{"formula": "gas-phase negative ion formation via e⁻ + AsCl₂(NiPr₂) → AsCl(NiPr₂)⁻ + Cl", "xc": "ωB97M-V//ωB97X-D3(BJ)", "remark": "not checked against measurements", "thermodynamic energy threshold E_thr at 0 K [eV]": 1.84}
{"formula": "zircon-type hafnium orthosilicate", "case": "Cu_Si defect", "xc": "r2SCAN", "remark": "this charge state isn't settled", "Q_Bader(Cu), q = 0 [e]": 1.48}
{"formula": "amorphous HfO₂ with 6.7 F atoms/nm²", "case": "Hf atom (bonded to 3 N and 5 C, and to F of the surface) of intact adsorbed HfCp(NMe2)3, adsorbed at an areal density of 0.84/nm²", "xc": "HSE06 ΔSCF on r²SCAN+rVV10 geometries", "remark": "not checked against measurements; one small patch, and a learned potential made the glass; the surface is metastable, as it has a lower form; less sure for a transition metal in a compound", "Hf 4f7/2 BE shift vs. Hf bound to 3 N and 5 C in CpHf(NMe2)3 vapor [eV]": 1.68}
{"formula": "oxygen in-diffusion at Rh(111)", "case": "14.2 O/nm² (8/cell), weakest-bound adatom, surface → subsurface (≤ 2.15 Å deep), most stable site of each, rest on the surface", "xc": "BEEF-vdW + harmonic transition-state theory on rescaled rev-vdW-DF2 geometries and vibrations", "remark": "not checked against measurements; the saddle leads to a state with a displaced host atom", "rate constant at 200 °C expressed as log₁₀(k/s⁻¹)": -11.4, "rate constant at 300 °C expressed as log₁₀(k/s⁻¹)": -7.0, "rate constant at 400 °C expressed as log₁₀(k/s⁻¹)": -4.0}
{"formula": "otherwise unpassivated Ge(001)-(2×1)", "case": "reaction GeCl3* → GeCl2* + Cl* (decomposition of an adsorbed fragment; the group's Cl moves to a surface Ge atom that is two bonds from its site, and its Ge atom bonds to a surface Ge atom that is two bonds from its site) at the two atoms of one dimer (Ge-GeCl3 and Ge-Cl), surface supercell of 2.56 nm²", "xc": "HSE06-D3(BJ)//r²SCAN+rVV10", "remark": "not checked against measurements; a state with two lone dangling bonds may have a lower, spin-polarized form; other bonds change too", "ΔE_rxn [eV]": 0.01}
{"formula": "SiH3SiHSiH3 adsorbed on Si-terminated Mo3Si(110) precovered with 8.9 Si per nm²", "case": "1.35 nm² cell", "xc": "RPBE//rev-vdW-DF2", "remark": "the same calculation in rev-vdW-DF2 missed its lab check on clean surfaces", "formation energy relative to SiH₄(g) and H₂(g) [eV]": -0.20}
{"formula": "SiCl₃I surface species on NiSi(010) with Ni and Si in the outermost layer (axis lengths b < a < c)", "xc": "detailed balance with unit sticking on optB88-vdW//rev-vdW-DF2", "remark": "the same calculation in rev-vdW-DF2 missed its lab check on binding energies", "log10 of the desorption rate constant in s⁻¹ at 200 °C": 9.8, "log10 of the desorption rate constant in s⁻¹ at 300 °C": 10.9, "log10 of the desorption rate constant in s⁻¹ at 400 °C": 11.6}
{"formula": "Ru(10-10) slab, initially bare, with N surface coverage of 13.1 atoms per square nanometre", "case": "reaction N(g) → N(surface), cell area 0.92 nm²", "xc": "RPBE//r²SCAN+rVV10", "remark": "r2SCAN+rVV10 missed its lab check; a rebuilt layer, which a real surface needn't reach; r2SCAN+rVV10's magnetism here may be an artefact", "avg. reaction energy, zero to current coverage [eV]": -4.92}
{"formula": "an extra Ir atom in amorphous AlN", "case": "charge +1, Fermi level at mid-gap, mean over cells' lowest sites", "xc": "PBEsol on r²SCAN geometries", "remark": "not checked against measurements; a learned potential made the glass; the glass settled further in some cells", "solution energy with bulk iridium as the reference state [eV]": 2.63, "solution energy relative to a free Ir atom [eV]": -5.74}
{"formula": "H interstitial in amorphous In-Ge-O (In:Ge = 5:1)", "case": "charge -1, hydroxyl O bonded to In at 2.13, 2.14 and 2.32 Å, next O at 2.6 Å from H", "xc": "r2SCAN", "remark": "a learned potential made the glass; this method's wavenumbers just missed their lab check", "O-H stretching frequency in the harmonic approximation [cm-1]": 2728, "d(O–H) [Å]": 1.013, "H Bader charge [e]": 0.48}
{"formula": "Al adatom defect on a suspended 1T-SnS₂ monolayer", "xc": "HSE06", "remark": "the same atoms are lower as another defect; such sites, shapes and spins missed their lab check", "total spin moment, charge state -1 [μB]": 0.0, "d_min(Al–S) in charge state -1 [Å]": 2.21, "Bader charge of the Al atom in charge state -1 [e]": 2.24}
{"formula": "2H-aluminum nitride", "case": "Sc_Al-Zr_Al associate, energetically preferred configuration in each charge state", "xc": "DD-r²SCAN", "remark": "not checked against measurements", "minimum principal component of the elastic dipole tensor for q = 0 (positive = expansive) [eV]": 20.6, "middle principal value of the elastic dipole tensor P_ij at q = 0 (positive = expands the crystal) [eV]": 23.7, "largest principal value of the elastic dipole tensor in charge state 0 (positive for lattice expansion) [eV]": 27.9}